Calculated properties

- Sc₂PAs (space group P4/mmm), Se dopant on an As site, sublattice concentration 1/8: GGA-PBEsol substitution energy -1.15 eV
- Zr₄N₃ (space group P-1), P dopant on a N site (site 1 of 2), sublattice concentration 1/12: r2SCAN+D3(BJ)-ATM substitution energy 2.58 eV
- Mg3CdSn2O8 (space group C2/m), Al substituting for Sn, 1 in 4: GGA-PBEsol substitution energy -1.66 eV
- Ga5Al3Sb8 (space group Cm), Te substituting for Sb (site 2 of 8), 1 in 24: r2SCAN+D3(BJ)-ATM (remark: doubtful) substitution energy 0.46 eV
- Ta₅Te₂, Nb dopant on a Ta site (next to 13 Ta and 1 Te) in a sheet, sublattice concentration 1/20: PET-MAD-S 1.6 (machine-learned potential) substitution energy -0.09 eV
- Mg2OS (space group Pmmn), As substituting for S, 1 in 8: r2SCAN+D3(BJ)-ATM substitution energy 3.58 eV
- Ba₂Se₃ (space group I4₁md), Cl dopant on a Se site (5-fold site), sublattice concentration 1/18: HSE substitution energy -0.87 eV
- ZrIn₂Se₃ (space group P2₁/m), S dopant on a Se site (3-fold site), sublattice concentration 1/12: HSE (remark: doubtful: it includes the strain energy of another functional's geometry) substitution energy -0.28 eV